DFT results

formula	system	theory	remark	result
decomposition of adsorbed SiCl to Cl and Si adatoms over silicon-terminated IrSi(011) (lattice constants ordered b < a < c)	-	rev-vdW-DF2	this method missed its lab check; the saddle is mainly another motion than the bond's breaking	forward activation barrier from the adsorbed reactant 0.41 eV
the reaction Zn(C2H5)(hfac)* → Zn(C2H5)* + hfac* on Ir(111)	hfac: hexafluoroacetylacetonate	rev-vdW-DF2	this method missed its lab check	forward activation barrier from the adsorbed reactant 0.37 eV; saddle-point energy with respect to the gaseous reactant -2.21 eV
elementary step CHNH2* + * → NH2* + CH* on Ru(10-15)	-	r2SCAN+rVV10//rev-vdW-DF2	the same calculation in rev-vdW-DF2 missed its lab check	forward activation barrier from the adsorbed reactant 1.00 eV
the reaction CN* → C* + N* on Mo(111)	-	rev-vdW-DF2	this method missed its lab check	forward activation barrier from the adsorbed reactant 0.78 eV
the reaction Mo(CO)2* → Mo(CO)* + CO* on Si-terminated tetragonal MoSi2(112)	-	optB88-vdW//rev-vdW-DF2	the same calculation in rev-vdW-DF2 missed its lab check	forward activation barrier from the adsorbed reactant 1.56 eV
surface reaction CH3C(CH)O* → CH3C(C)O* + H* on the Si-terminated MnP-type RhSi(011) surface (axes b < a < c)	-	r2SCAN+rVV10//rev-vdW-DF2	the same calculation in rev-vdW-DF2 missed its lab check	forward activation barrier from the adsorbed reactant 1.44 eV
elementary step SiF3CH3* + * → SiF2CH3* + F* on W(110)	-	RPBE//rev-vdW-DF2	DFT didn't follow the whole path; the reactant is unbound in this method, so this means little	forward activation barrier from the adsorbed reactant 0.64 eV
dissociation of adsorbed CH3CH2CH2 into adsorbed CH3CH2CH and adsorbed H on the Ru/Si-terminated (110) surface of CsCl-type RuSi	-	rev-vdW-DF2	this method missed its lab check	forward activation barrier from the adsorbed reactant 0.69 eV
reaction Rh(cod)(Cp)* → Rh(cyclo[CH2CH2CHCHCH2CHCHCH])(Cp)* + H* on Rh(111)	cod: 1,5-cyclooctadiene	RPBE//rev-vdW-DF2	the reactant is unbound in this method, so this means little	forward activation barrier from the adsorbed reactant 0.90 eV
scission of Al(CH3)2Cl* into Al(CH3)2* and Cl* on γ-TiAl(110) terminated by Al	-	RPBE//rev-vdW-DF2	the top lies below the separated reactants or products	forward activation barrier from the adsorbed reactant 0.21 eV; saddle-point energy with respect to the gaseous reactant -0.29 eV
the reaction AlHCl* → AlCl* + H* on Al/Co-terminated CoAl(110)	-	rev-vdW-DF2	this method missed its lab check	forward activation barrier from the adsorbed reactant 0.01 eV
the reaction SiH2CH2CHCH2* → CH2CHCH2* + SiH2* on Ni/Si-terminated NiSi(111)	-	r2SCAN+rVV10//rev-vdW-DF2	the same calculation in rev-vdW-DF2 missed its lab check	forward activation barrier from the adsorbed reactant 0.82 eV
elementary step MoH2* + * → MoH* + H* on Mo3Si(110) with Si termination	-	optB88-vdW//rev-vdW-DF2	the same calculation in rev-vdW-DF2 missed its lab check; the top lies below the separated reactants or products	forward activation barrier from the adsorbed reactant 0.15 eV
SiHCl* → SiH* + Cl* on the Si-terminated tetragonal WSi2(112) surface	-	RPBE//rev-vdW-DF2	-	forward activation barrier from the adsorbed reactant 0.26 eV
elementary step CH3NH* + * → CH3N* + H* on CoSi2(111) with Si termination	-	r2SCAN+rVV10//rev-vdW-DF2	the same calculation in rev-vdW-DF2 missed its lab check	forward activation barrier from the adsorbed reactant 1.58 eV
reaction TiCpNCl3* → TiCpNCl2* + Cl* on N/Ti-terminated TiN(100)	-	rev-vdW-DF2	this method missed its lab check	forward activation barrier from the adsorbed reactant 0.44 eV
surface reaction Mo(NH2)F3(ads) → Mo(NH)F3(ads) + H(ads) on the Mo/N-terminated (001) plane of β-Mo2N	-	r2SCAN+rVV10//rev-vdW-DF2	the same calculation in rev-vdW-DF2 missed its lab check; may include the slab's own magnetism; the program warned about an electronic state	forward activation barrier from the adsorbed reactant 1.45 eV
the reaction HiPr-amd* → iPr-amd* + H* on Co(0001)	HiPr-amd: N,N'-diisopropylacetamidine, iPr-amd: N,N'-diisopropylacetamidinate	r2SCAN+rVV10//rev-vdW-DF2	the same calculation in rev-vdW-DF2 missed its lab check	forward activation barrier from the adsorbed reactant 0.52 eV; saddle-point energy with respect to the gaseous reactant -1.06 eV